compound	space group	case	method	remark	energy relative to the C2 order with 67% unlike pairs [meV/atom]
Al2CdSe2Te2	#40	C2 order with 50% unlike pairs	optB88-vdW	doubtful: it includes the strain energy of another functional's geometry	48.93
GeS2Se2Si	#1	P1 order with 67% unlike pairs	PBE+D3	doubtful: it includes the strain energy of another functional's geometry	-0.229